Sc6ZnS2 in P-62m | PET-OMat-S (machine-learned potential) | volume per atom: 19.3 Å^3/atom